(1 0 0)-oriented SiGe5 surface (space group I-4m2), 4.0 Å film with H-terminated surfaces by LDA -> ionization energy 4.6 eV
ScFeCl6 (space group R3), 2D slab, 2 ML by LAK -> largest spin moment on one atom 4.054 μB
HfO2 (space group P42/nmc), (100) surface, 8.8 Å film by MS2 -> electron affinity 1.6 eV; vs experimental value: HfO2 (phase not stated): electron affinity = 2.5 eV
cubic diamond (C), (1 1 1)-oriented surface, 6.2 Å film with H-terminated surfaces by MS2 -> ionization energy 4.1 eV
GaIn6P7 (space group R3m), neutral P vacancy (V_P) (site 1 of 7), cell size N_atoms = 42 by r2SCANh (remark: doubtful) -> net spin moment of the cell 1 μB
PtZnAl4 (space group I422) by LDA -> lattice constant a 6.126 Å, lattice constant c 4.967 Å, density 6.564 g/cm³, mean distance to the nearest neighbour 2.584 Å, shortest distance between two atoms 2.483 Å
In2GaAl3P3As3 (space group Cm), (010) surface, 6.1 Å film by HSE06 -> ionization energy 5.7 eV
HfPtS4 (space group P2/m), sheet, 1 layer by rev-vdW-DF2 -> ionization energy 6.1 eV
(0 0 1)-oriented wolframite InNbO4 surface, 5.2 Å slab by SevenNet-l3i5+D3(BJ) (machine-learned potential) -> surface energy 1.3 J/m2
ordered ZnS0.75Se0.25 (space group Pm), Ga on the Zn site (Ga_Zn) (site 3 of 4), 12.5% Ga doping by PBE -> lattice constant a 6.408 Å, lattice constant b 3.940 Å, lattice constant c 6.846 Å, mean distance from the doped site to its 4 nearest neighbours 2.511 Å, change in volume per atom 2.782 %
(0 1 0)-oriented TiO2 surface (space group Pnma), 5.6 Å slab by PBEsol -> mean distance to the nearest neighbour 1.805 Å, distance between the film's outermost nuclei 4.980 Å, shortest distance between two atoms 1.799 Å
ordered AlAs0.25Sb0.5P0.25 (space group Pm), neutral As-on-P antisite (As_P), cell size N_atoms = 32 by r2SCAN -> mean outward shift of the defect site's first shell of neighbours 0.063 Å, largest shift of a host atom 0.066 Å
ordered NiSi0.75Ge0.25 (space group Pm) by MACE-MPA-0 (machine-learned potential) -> bulk modulus 157 GPa
Si3GeP4Br4 (space group C2) by rev-vdW-DF2 -> mean distance from Si to its 2 nearest neighbours 2.181 Å, mean distance from Ge to its 2 nearest neighbours 2.184 Å
(1 0 1)-oriented Ce2BiO2 surface (space group I4/mmm), 3.8 Å slab by PBEsol -> mean distance to the nearest neighbour 2.384 Å, distance between the film's outermost nuclei 1.998 Å, shortest distance between two atoms 2.198 Å
HfTi6N7 (space group P-1) by PBE -> lattice constant a 3.038 Å, lattice constant b 6.813 Å, lattice constant c 7.449 Å